Calculated properties

Formula; Space group; Functional; Result
CsFeSnS3; Fmmm; r2SCAN+rVV10; energy gain of the FM state over the most stable alternative spin configuration -363.2 meV per magnetic atom
W₂RhB₂; Cmmm, No. 65; r2SCAN meta-GGA; formation energy -0.25 eV per atom